Formula & Symmetry & System & Method & Remark & Result \\
\hline
monolayer MoS₂ with an adsorbed Ag_3 cluster & - & unreacted with the surface & r2SCAN+rVV10 & this method missed its lab check; the program warned about an electronic state & energy of the heaped or upright form less the flat-lying form -0.25 eV \\
the aqueous reaction SiF3(N(SiH3)2) + H2O → SiF3(OH) + SiH3(NHSiH3) & - & undissociated molecules at 1 mol/L in pure water, no explicit solvent & r2SCAN-D4/SMD//B3LYP-D4 & checked against only a few measurements & reaction free energy at 25 °C -42.2 kJ/mol \\
TiSi2 & Cmcm & O migration by the interstitial mechanism, in the fastest direction, along [001], under 1 bar each of H2O and H2, as if the solution stayed dilute and no compound formed & RPBE + harmonic transition-state theory on rescaled r2SCAN geometries and vibrations & not checked against measurements; reaching this path from the most stable site may cost more & base-10 logarithm of the permeability in atoms per meter per second at 100 °C -14.5; base-10 logarithm of the permeability in atoms per meter per second at 400 °C 0.9; base-10 logarithm of the permeability in atoms per meter per second at 800 °C 8.3 \\
the gas-phase dissociative ionization e⁻ + TiMeCl3 → TiCl3⁺ + CH3 + 2 e⁻ & - & - & ωB97M-V//ωB97X-D3(BJ) & not checked against measurements & reaction threshold energy from thermochemistry at 0 K 11.29 eV \\
isolated system of one neutral scandium atom and one neutral rhodium atom & - & lowest electronic state found, head-on collision, by centre-of-mass energy & scalar-relativistic LDA & not checked against measurements & turning-point distance for a collision energy of 1 eV 1.464 angstrom; turning-point distance for a collision energy of 3 eV 1.431 angstrom; turning-point distance for a collision energy of 10 eV 1.346 angstrom; turning-point distance for a collision energy of 30 eV 1.207 angstrom; turning-point distance for a collision energy of 100 eV 0.999 angstrom; turning-point distance for a collision energy of 300 eV 0.797 angstrom \\
a-InGaO (In:Ga = 3:1) & - & O atom (bonded to 2 In and 1 Ga; 3.45 Å from the defect) at interstitial H (charge +1; as a hydroxyl; nearest metals Ga at 2.5 Å, In at 2.7 Å, Ga at 2.9 Å, Ga at 3.2 Å and In at 3.2 Å) & LAK on r2SCAN geometries & such values missed their lab check; a learned potential made the glass & NQCC C_Q for ¹⁷O 5.56 MHz \\
lone cobalt atom on a free-standing one-layer 1H-WS₂ membrane with one vacant S column (two S atoms missing) & - & at the transition state for passing through & r2SCAN+rVV10 & - & d⊥ from the sheet mid-plane 0.00 angstrom; q_Bader(Co) -0.48 e; Hirshfeld moment on Co 1.11 Bohr magnetons; total magnetisation 1 Bohr magnetons; shortest cobalt–tungsten distance 2.16 angstrom; ΔE_def(sheet) 3.88 eV \\
O vacancy in a TiN(001)/monoclinic ZrO₂(010)/TiN(001) stack & - & 9.9 Å from the electrode's outer plane at interface 2, in the monoclinic ZrO2, at a site bonded to 3 Zr, 9.2×10¹³ per cm² & HSE06 & one site in one model; not checked against measurements & defect formation energy at the electrode Fermi level, referenced to O₂ molecules 6.28 eV; scavenging energy for moving this site's O into an existing N vacancy in the electrode (negative = favourable) 2.30 eV; energy cost of taking O from this site to the nearer interface (negative = energy gain) 0.96 eV \\
N on O's site in amorphous In-Ga-Zn oxide (In:Ga:Zn = 4:2:3) & - & at an O site originally bonded to Zn at 1.94 Å, In at 2.12 Å, In at 2.24 Å, In at 2.28 Å & HISS & a learned potential made the glass; not checked against measurements, and a related check on crystals missed; one site in one model & E_CBM - E(+1/-1) 1.18 eV; E(+1/-1) - E_VBM 1.84 eV \\
Cu₂O(100) slab with 5.6 bridge-bonded OH per nm² (native Cu oxide model) & - & reaction O-H* + HfCp(OMe)3 → O-Hf(C5H5)(OMe)2* + MeOH (HfCp(OMe)3 = (cyclopentadienyl)trimethoxohafnium), 1.43 nm² cell, gas at 10 Pa & transition-state theory on rev-vdW-DF2//r2SCAN+rVV10 & this method missed its lab check on sticking probabilities & Arrhenius activation energy Ea with the adsorbed state as initial state, T = 250 °C 0.06 eV; base-10 logarithm of the unimolecular rate constant from the adsorbed state in s⁻¹ at 250 °C 12.8; log10 kr (reverse reaction, kr in s⁻¹) at 250 °C 9.7; decadic logarithm of the reaction probability per incident molecule at 250 °C -0.9 \\
Mo(110) (clean surface) & - & surface Mo atom (bonded to 10 Mo, and to O of the adsorbate; 0.1 Å above the adsorbate-free surface's top heavy atom; one of 2 alike) beside the adsorbed product of the step MoO2Cl* → MoO2* + Cl* (earlier: MoO2Cl2 dissociates at its bond to Cl), coverage 0.89 per nm² & r2SCAN+rVV10 & the product may have lower forms & shortest Mo-Mo bond distance 2.62 angstrom; upper end of the Mo–Mo bond-length range 3.21 angstrom; interatomic distance of the Mo-O bond (substrate to adsorbate) 2.22 angstrom \\
amorphous 3:1:1 indium-gallium-zinc oxide & - & O atom (bonded to 2 In and 1 Zn; 3.22 Å from the defect) at an O vacancy holding two H (charge 0; as two H on metals; the missing O was bonded to 3 In; nearest metals In at 2.0 Å, In at 2.2 Å, In at 2.5 Å, Zn at 2.6 Å and In at 3.6 Å) & LAK on r2SCAN geometries & such values missed their lab check; a learned potential made the glass & NQCC C_Q for ¹⁷O -4.33 MHz \\